{"formula": "RhIn3", "sg": "P42/mnm, no. 136", "xc": "r2SCAN", "volume [Å³ per atom]": 22.2}
{"formula": "La2Ni2As", "sg": "Cmcm, no. 63", "xc": "r2SCAN+rVV10", "volume [Å³ per atom]": 21.7}